First-principles data

According to hybrid DFT (HSE06), W₂CrSe₄Te₂ (P3m1) (uniaxially strained by -1.2% along [0001]) (remark: not the ground state; doubtful) has a theoretical band-gap energy of 1.19 eV.
According to HSE06+D3(BJ), CaCl₂ (R3̄m) has a theoretical band-gap energy of 6.74 eV. Experimentally, CaCl2 (Pnnm) has a band gap of 10.5 eV (single crystal, XPS and quantum yield).
According to PBEsol+DMFT, HfTi₂InB (P4/mmm) has a theoretical band-gap energy of 0.00 eV.
At the r2SCAN+rVV10 level, Zr₈Ni₃Ge (P422) shows a theoretical band-gap energy of 0.00 eV.
At the hybrid DFT (HSE06) level, Rb₃LaI₆ (C2/m) shows a theoretical band-gap energy of 4.54 eV.
According to hybrid DFT (HSE06), Ga₇P₃As₃Sb (R3m) (uniaxially strained by +1.2% along [0001]) has a theoretical band-gap energy of 0.51 eV.
According to HISS, V₃Pb (Pm3̄n) (using the V₃Pt cell parameters) has a theoretical band-gap energy of 0.00 eV. Measurements on unstrained V3Pb (A15, Pm-3n) find a band gap of 0 eV (a metal, no gap).
At the DFT (LDA) level, Rb₂KTeH (P4/mmm) shows a theoretical band-gap energy of 2.23 eV.
According to hybrid DFT (HSE06), Mg₂GeO₄ (I4̄2m) has a theoretical band-gap energy of 5.30 eV. In experiments on Mg2GeO4 (spinel, Fd-3m), the optical gap is 5.1 eV (film, spectroscopic ellipsometry).
At the hybrid DFT (HSE06) level, Cs₂AgIrCl₆ (P3̄m1) shows a theoretical band-gap energy of 3.38 eV.
At the hybrid DFT (HSE06) level, Ir₂CoCuAl₄ (C222) shows a theoretical band-gap energy of 0.00 eV.
According to HISS, Au6In (C2/m) has a theoretical band-gap energy of 0.00 eV.